First-principles data

With r²SCAN with semicore states, we obtain for an O atom (bonded to 1 Ga and 2 Zn at 1.83 to 2.01 Å) in InGaZnO4 in a low-density amorphous state at 5.24 g/cm³ (defect-free, quenched sample 5) (remark: such values missed their lab check; a learned potential made the glass) a quadrupole coupling C_Q of ¹⁷O of -4.59 MHz.